Calculated properties

At the HSE06 level, cobalt(II) niobate (C2/m) shows a mean distance d_avg of the 2 nearest atoms from the Co site of 1.997 Å.